Calculated properties

Q: What does HSE06 ΔSCF on r2SCAN+rVV10 geometries give for a P atom (in Cl2P; bonded to 2 Cl, and to O of the surface) of reacted PCl3 (split into Cl2P (on Hf and O) and Cl (on Hf)) on bare, unpassivated (-111) surface of the monoclinic polymorph of HfO2 (areal coverage of 0.76 per square nanometer) (remark: not checked against measurements; other products may be lower)?
A: The P 2p3/2 BE shift from P with 3 bonded Cl neighbors in PCl3 vapor is -1.11 eV.

Q: What does binary-encounter-Bethe (BEB) theory on Hartree-Fock orbitals with an ωB97M-V threshold give for gaseous In(SH)2 (name: bis(sulfanyl)indium) (remark: this method missed its lab check)?
A: The maximum of the total ionization cross section σ_ion(E) for electron collisions is 12.2 Å².